Computed values

crystal	space group	case	theory	remark	result
aqueous oxidation of the Si-H bond of Si(SiH3)(CH3)(OH)-H (a cluster model of silicon with carbon) by peracetic acid	-	stepwise oxidation mechanism, 3 additional explicit waters, etchant concentration 1 mol/L	ωB97M-V/C-PCM//B3LYP-D4	this method missed its lab check; the change with temperature is unreliable; a lower path may exist	log10(k_Eyring/s⁻¹) per bond at 80 °C with 1 mol/L etchant -7.4
monoclinic HfO2	P21/c, no. 14	C_O center, O site with 4 Hf ligands, mean bond length 2.20 Å, net spin moment 0 μB when the charge is 0 and 1 μB when it is -1	DD-r2SCAN	one charge is never the lowest (negative U)	configuration-coordinate difference ΔQ between the q = 0 and q = -1 equilibrium geometries 6.73 amu^½ Å; maximum atomic displacement between charge states 0 and -1 0.70 angstrom
the reaction SiBr2* → SiBr* + Br* on Mo(111)	-	-	RPBE//rev-vdW-DF2	a reactant or product has no intact minimum; further bonds break past the saddle	Ea from the adsorbed reactant 0.06 eV; TS energy vs. gas-phase reactant -2.79 eV
cubic diamond (C)	-	Fe_i center, -1 charge state with 1 unpaired e⁻	HSE06 (partly with r2SCAN force constants) + T-matrix	not checked against measurements; leaves out scattering by the defect's spin or reorientation; rough, as its spin state depends on the k-points	ν_res for phonon scattering 4.1 THz
amorphous Ta2O5 surface with an OH density of 4.7 nm⁻²	-	reaction O-H* + AlMe2(OiPr) → O-AlMe(OiPr)* + CH4 (first ligand exchange), 1.27 nm² slab cell	r2SCAN+rVV10	one patch of a glass that a learned potential made; the saddle covers only part of the step	ZPE shift of the forward reaction barrier, from the adsorbed state -0.09 eV; ZPE contribution to the saddle-point energy relative to the separated reactants -0.07 eV
WI2(ads) on W(110)	-	-	RPBE//rev-vdW-DF2	the same calculation in rev-vdW-DF2 missed its lab check; a bond is so stretched that an adsorbate may be little more than its pieces; some starts fell apart, so it may be short-lived	reaction energy of formation from solid tungsten, gaseous HI and gaseous H2 -2.37 eV
gas-phase ion-pair formation e⁻ + Ti(MeCp)Br3 → TiBr3⁻ + MeCp⁺ + e⁻	-	-	ωB97M-V//ωB97X-D3(BJ)	not checked against measurements; a ground state's spin is unsure	minimum energy thermochemically required for the reaction at 0 K 8.59 eV
coincidence interface of Rh(111) with two sheets of graphene	-	13:16 interface supercell, layers twisted by 13.9°, graphene lattice strained -1.6% and -1.6%	r2SCAN+rVV10	the same calculation in r2SCAN missed its lab check; an idealized interface	work of adhesion, Wad 0.61 J/m²